crystal; symmetry; theory; atomic volume [Å3/atom]
LiNbO3-type FeScO₃; -; r2SCAN+U; 10.9
ScTa₂O₆; P321; r2SCAN; 11.5
LiSc₄Ni₃; I4/mmm; r2SCAN; 16.3
Ho₂Mg; Cmcm; r2SCAN+rVV10; 27.8
BaSn₂P₂; P4₂mc; r2SCAN; 30.3
MgTi₂O₄; Cc; r2SCAN+U; 10.6
Ac₃PbC; Pm3̄m; r2SCAN; 32.9
YHf2N3; P-3m1; r2SCAN; 12.4